First-principles data

Within r²SCAN, CuPt-ordered InGaP2 in R3m is found to have a ΔEf of -0.41 eV/atom.
Within r2SCAN+U, FeTiTaO6 in P42nm is found to have a ΔEf of -2.81 eV/atom.
Zr2PbC MAX phase was studied in r²SCAN, where its ΔEf equals -0.80 eV/atom.
Within r²SCAN, YAl3Ge3 in P63/mmc is found to have a ΔEf of -0.32 eV/atom.
LaMo5O8 in P21/c was studied in GGA-PBEsol, where its ΔEf equals -2.14 eV/atom.
Ag2SiTe2Se in Cmc21 was studied in r2SCAN+rVV10, where its ΔEf equals -0.12 eV/atom.
Ba9Nb2O(CN2)N8 in P-1 was studied in r2SCAN+rVV10, where its ΔEf equals -1.30 eV/atom.
Li2Cu3 in I4/mmm was studied in r²SCAN, where its ΔEf equals 0.03 eV/atom.
Al2O3 in Pbcn was studied in r2SCAN+rVV10, where its ΔEf equals -3.27 eV/atom. Experiment gives Al2O3 (ϱ) a formation enthalpy of -391 kcal/mol (298 K).
hexagonal WSi2 in P6222 was studied in r²SCAN, where its ΔEf equals -0.23 eV/atom. When WSi2 (I4/mmm) is measured, the formation enthalpy is -91.8 kJ/mol.
Within r²SCAN, KNaNbOF5 in P4/nmm is found to have a ΔEf of -3.24 eV/atom.
Within r2SCAN+rVV10, Y3Ni4Zn2 in Amm2 is found to have a ΔEf of -0.36 eV/atom.
sigma-Nb2Pt was studied in r²SCAN, where its ΔEf equals -0.54 eV/atom.
Within HSE, Cu2ZnSiTe2S2 in Fmm2 is found to have a ΔEf of -0.44 eV/atom.
K3CaHP2O8 in C2/m was studied in HSE06+D3, where its ΔEf equals -2.54 eV/atom.
YSe5 in Cmcm was studied in r2SCAN+rVV10, where its ΔEf equals -0.74 eV/atom.